Computed values

The (001) face of PbGa2Pt6Mg3 [I4/mmm] was studied in RPBE, where its Cl adsorption energy (RPBE) equals -0.33 eV.